## SrZn3Ga [I4mm], point defect V_Zn^× (4-fold site), 25-atom supercell
DFT-r2SCAN results
mean density of states in a window of roughly ±0.4 eV centred on EF: 0.434 states/eV per atom

## Al6N5P [R3]
DFT-r2SCAN results
median of the energy distribution of optical transitions: 7.852 eV